First-principles data

SnAgCu (#129), at the lattice parameters of CuInSn | WC | average DOS within approximately ±0.2 eV of the Fermi level 0.437 states/eV per atom